Within LAK ΔSCF on r²SCAN geometries, a Ga atom (neighbours O at 1.87, 1.87 and 1.91 Å; H at 1.62 Å; nearest metal Ga at 2.98 Å; 1.62 Å from the defect) at an O vacancy holding one H (charge -1; as H on metal; the missing O was bonded to 3 Ga; nearest metals Ga at 1.8 Å, Ga at 1.8 Å, Ga at 2.6 Å, Ga at 3.4 Å and Ga at 3.5 Å) in a-InGaO (In:Ga = 1:5) (remark: not checked against measurements; a learned potential made the glass; metals trap two of the electrons, and in HSE06 such forms are almost never as stable as charge +1; includes a lasting rearrangement of the glass; without the cell's charged background, about 0.2 eV higher per unit of positive charge) is found to have a XPS chemical shift ΔE_b of the Ga 2p level relative to its mean in the defect-free film of 0.56 eV.